Simulation summary

At the r2SCAN+rVV10 level, a Zr_Mo center in 2H-molybdenum(IV) telluride shows a nearest-neighbour distance dNN of Zr (neighbour: Te), charge 0 of 2.81 Å, a magnitude of the Zr displacement from its lattice site for defect charge 0 of 0.02 Å, a nearest-neighbour distance dNN of Zr (neighbour: Te), charge -1 of 2.82 Å and a magnitude of the Zr displacement from its lattice site for defect charge -1 of 0.03 Å.